Within DFT-HSE06, the (11-20) surface of CsIBr2 (R-3m) (9.6 Å film) is found to have a theoretical smallest direct gap of 2.950 eV.
Within DFT-HSE06, orthorhombic GaAlAsSb (Pmc21) is found to have a theoretical smallest direct gap of 0.885 eV.
A two-dimensional crystal of rhombohedral InGeTe (R-3m) (2 ML) was studied in HSE12, where its theoretical smallest direct gap equals 0.632 eV.
AgSnCl3 (R-3) was studied in DFT-HSE06, where its theoretical smallest direct gap equals 3.901 eV.
Within HSE12s, monoclinic InGaTe3 (Cc) is found to have a theoretical smallest direct gap of 1.438 eV.
Within vdW-DF2, the (001) surface of Na2Li2HfO4 (C2/m) (18.4 Å film) is found to have a theoretical smallest direct gap of 3.222 eV.
Within HISS+SOC, a (001) slab of tetragonal Na4UO5 (I4/m) (d_slab = 9.2 Å) is found to have a theoretical smallest direct gap of 4.288 eV.
A (010) slab of orthorhombic Sr2GeO4 (Fddd) (d_slab = 10.4 Å) was studied in HISS, where its theoretical smallest direct gap equals 4.982 eV.
A (11-20) slab of rhombohedral Na4HgP2 (R-3m) (d_slab = 7.5 Å) was studied in HSE06@PBE, where its theoretical smallest direct gap equals 1.122 eV.
Ge2STe (Pmc21) was studied in DFT-HSE06, where its theoretical smallest direct gap equals 1.127 eV and its hole effective mass (harmonic mean over directions) equals 0.890 m_e.
Within HSE12s, AuCoO2 (R-3m) is found to have a theoretical smallest direct gap of 2.812 eV.
monoclinic CuAlSTe (Cc) was studied in HSE03, where its theoretical smallest direct gap equals 2.297 eV.
Within DFT-HSE06, a (001) slab of tetragonal HfFeGe (P4/nmm) (d_slab = 6.2 Å) is found to have a theoretical smallest direct gap of 1.151 eV.
Within DFT-PBEsol, the (11-20) surface of ZrPd2O6 (P-31m) (10.2 Å film) is found to have a theoretical smallest direct gap of 0.151 eV.
Within HISS, monoclinic ordered PbS0.5Te0.5 (C2/m) is found to have a theoretical smallest direct gap of 1.185 eV.
A (11-20) slab of rhombohedral LaZnPS (R-3m) (d_slab = 10.8 Å) was studied in HISS, where its theoretical smallest direct gap equals 2.219 eV.